Computed values

Q: What does HSE06 give for H4Mn2P2SO9 [P1] (small pair separation) (remark: not the ground state; doubtful: it includes the strain energy of another functional's geometry)?
A: The interaction energy of the pair (negative for attraction) is 0.119 eV.

Task: estimate the PBEsol result for In7Al28As12S2Sb21 [P1] (dopants on mutually distant sites) (remark: doubtful).
Answer: interaction energy of the pair (negative for attraction) 0.063 eV

Task: estimate the r2SCAN+D3(BJ)-ATM+SOC result for Zr13Re2Te12 [I4] (mid pair) (remark: doubtful: it includes the strain energy of another functional's geometry).
Answer: interaction energy of the pair (negative for attraction) -0.045 eV

Task: estimate the HSE06 result for Sc14Hf14Ir19Pd2 [P1] (small pair separation) (remark: doubtful: it includes the strain energy of another functional's geometry).
Answer: interaction energy of the pair (negative for attraction) -0.009 eV

Task: estimate the LDA result for Ti4Si2CdSb5 [Cm] (dopants on mutually distant sites) (remark: doubtful: it includes the strain energy of another functional's geometry).
Answer: interaction energy of the pair (negative for attraction) -0.363 eV

Task: estimate the MACE-MPA-0 (machine-learned potential) result for Pt3Pd3S11Cl [C2/m] (mid pair) (remark: doubtful: it includes the strain energy of another functional's geometry).
Answer: interaction energy of the pair (negative for attraction) 0.222 eV

Q: What does r2SCAN+SOC give for Li10Ga2SeS7 [P-1] (mid pair) (remark: doubtful: it includes the strain energy of another functional's geometry)?
A: The interaction energy of the pair (negative for attraction) is -0.009 eV.

Task: estimate the SCAN+rVV10 result for Pb4Hf2Ti2SeO11 [P1] (dopants on mutually distant sites) (remark: doubtful: it includes the strain energy of another functional's geometry).
Answer: interaction energy of the pair (negative for attraction) 0.557 eV

Task: estimate the PBEsol0 result for Mg25Sn2Te27 [Cm] (small pair separation) (remark: doubtful: it includes the strain energy of another functional's geometry).
Answer: interaction energy of the pair (negative for attraction) -0.038 eV

Task: estimate the r2SCAN+rVV10 result for Zn13Fe2S6Se9 [P1] (dopants on mutually distant sites) (remark: doubtful: the reference from which the result counts may be unsound).
Answer: interaction energy of the pair (negative for attraction) -0.018 eV

Q: What does MS-PBEl give for Al5B20C2N23 [P1] (small pair separation) (remark: doubtful: it includes the strain energy of another functional's geometry)?
A: The interaction energy of the pair (negative for attraction) is -2.087 eV.

Q: What does PBEsol+D3(BJ) give for Mg6Cd9Bi2Se13 [P1] (small pair separation) (remark: doubtful: it includes the strain energy of another functional's geometry)?
A: The interaction energy of the pair (negative for attraction) is -1.219 eV.

Task: estimate the LDA result for Be13AsTe12 [P1] (close pair) (remark: doubtful: it includes the strain energy of another functional's geometry).
Answer: interaction energy of the pair (negative for attraction) 0.024 eV

Task: estimate the optPBE-vdW result for Cu10In5B5Se18Br2 [P1] (small pair separation) (remark: doubtful: it includes the strain energy of another functional's geometry).
Answer: interaction energy of the pair (negative for attraction) -0.831 eV

Q: What does HSE06 give for Mg8C8GeN15 [R3m] (small pair separation) (remark: doubtful: it includes the strain energy of another functional's geometry)?
A: The interaction energy of the pair (negative for attraction) is -3.000 eV.

Q: What does r²SCAN give for Nb7ReRh8 [I4/mmm] (middle pair) (remark: doubtful)?
A: The interaction energy of the pair (negative for attraction) is 0.265 eV.

Q: What does vdW-DF-cx give for Na10Pd5S9O [Cm] (small pair separation) (remark: doubtful: it includes the strain energy of another functional's geometry)?
A: The interaction energy of the pair (negative for attraction) is -0.335 eV.

Q: What does HISS give for Zr2AlFe7Au2 [Cmm2] (small pair separation) (remark: doubtful: it includes the strain energy of another functional's geometry)?
A: The interaction energy of the pair (negative for attraction) is 0.520 eV.

Q: What does PET-OMat-S (machine-learned potential) give for Co2S25 [P1] (mid pair) (remark: doubtful: it includes the strain energy of another functional's geometry)?
A: The interaction energy of the pair (negative for attraction) is -1.824 eV.

Task: estimate the r2SCAN+D3(BJ) result for In2Ga6AsSe7 [P1] (mid pair) (remark: doubtful: the reference from which the result counts may be unsound).
Answer: interaction energy of the pair (negative for attraction) -0.114 eV

Q: What does HSE06 give for InGa7AsP7 [Pm] (mid pair) (remark: doubtful: the cells may differ in a second way, such as a distortion that only some of them made, so their differences needn't come from the stated change)?
A: The interaction energy of the pair (negative for attraction) is 0.093 eV.

Q: What does PET-OMat-S (machine-learned potential) give for Ga4Al4ON7 [Cm] (dopants on mutually distant sites)?
A: The interaction energy of the pair (negative for attraction) is 2.000 eV.

Q: What does LDA give for an ultrathin sheet of Ta3Mo3S5NSe6 (small pair separation) (remark: doubtful: it includes the strain energy of another functional's geometry)?
A: The interaction energy of the pair (negative for attraction) is -0.581 eV.

Q: What does HSE06 give for Ti9Ge2Te16 [R3m] (far pair) (remark: doubtful: it includes the strain energy of another functional's geometry)?
A: The interaction energy of the pair (negative for attraction) is 0.187 eV.

Q: What does HISS give for Ge8Ru2AsP7 [P1] (mid pair) (remark: doubtful: it includes the strain energy of another functional's geometry)?
A: The interaction energy of the pair (negative for attraction) is 0.017 eV.

Task: estimate the SevenNet-l3i5 (machine-learned potential) result for YZr5Ti6Ir6 [P-1] (dopants on mutually distant sites) (remark: doubtful: the cell, or its vacuum, may be too small for this result).
Answer: interaction energy of the pair (negative for attraction) 0.066 eV

Task: estimate the r2SCAN+rVV10 result for Co9PdB4P2 [P1] (small pair separation) (remark: doubtful: it includes the strain energy of another functional's geometry).
Answer: interaction energy of the pair (negative for attraction) -0.610 eV

Q: What does r2SCAN+D3(BJ)-ATM give for Ru7SSi8 [P1] (small pair separation) (remark: doubtful: a label or description may not fit the structure that was computed)?
A: The interaction energy of the pair (negative for attraction) is -1.032 eV.

Task: estimate the r2SCAN+SOC result for CuPd7Ag10 [P-1] (small pair separation) (remark: doubtful: it includes the strain energy of another functional's geometry).
Answer: interaction energy of the pair (negative for attraction) 0.068 eV

Task: estimate the r²SCAN result for In2AlGa5As6Sb2 [P3m1] (mid pair).
Answer: interaction energy of the pair (negative for attraction) -0.159 eV

Task: estimate the r²SCAN result for Y3Sc2AlPN5 [P1] (dopants on mutually distant sites).
Answer: interaction energy of the pair (negative for attraction) 0.346 eV

Task: estimate the rVV10 result for Ge3Bi12Si2Te19 [P31m] (mid pair) (remark: doubtful: the cell, or its vacuum, may be too small for this result).
Answer: interaction energy of the pair (negative for attraction) -0.515 eV